* ZnCdO2 in P-4m2: HSE06 (remark: doubtful: it includes the strain energy of another functional's geometry) energy of mixing from ZnO and CdO in the F-43m structure 27.56 meV/atom
* ZnCd3O4 in P-43m: revPBE energy of mixing from ZnO and CdO in the F-43m structure 13.70 meV/atom